Computed values

At the PET-OMat-S (machine-learned potential) level, FeCoNi2 (space group F-43m) shows a C11 of 169.8 GPa, a C12 of 192.8 GPa and a C44 of 146.5 GPa.
At the LDA level, ordered Si0.5Ge0.5 (space group Imm2, orthorhombic) shows an atomic volume of 21 Å^3/atom.
At the PET-OMAD-S (machine-learned potential) level, VMoN2 (space group P-3m1, trigonal) (remark: doubtful: the cell's symmetry or starting geometry may have kept it from a lower structure) shows an atomic volume of 9 Å^3/atom.
At the rev-vdW-DF2 level, Ge2Y2Te5 (space group P-3m1, trigonal) (-1.5% biaxial strain parallel to (0001)) shows a strain perpendicular to the (0001) plane of 1.113 %.